Computed values

[DFT (r2SCAN)] AcNi (space group Cmcm), (010) surface: ΔE_ads of undissociated CH₄ at the r²SCAN level = -0.08 eV
[DFT (r2SCAN)] YNiSi2 (space group Cmcm), (131) surface: ΔE_ads of undissociated CH₄ at the r²SCAN level = -0.21 eV, r2SCAN dissociative adsorption energy of CH₄ (adjacent fragments) = 0.19 eV
[DFT (r2SCAN)] tetragonal Rh₂HfSn(1 1 2) surface (space group #139): ΔE_ads of undissociated CH₄ at the r²SCAN level = -0.21 eV, r2SCAN dissociative adsorption energy of CH₄ (adjacent fragments) = -0.02 eV
[DFT (r2SCAN)] tetragonal TbNi₂As₂(1 1 2) surface (space group #129): ΔE_ads of undissociated CH₄ at the r²SCAN level = -0.29 eV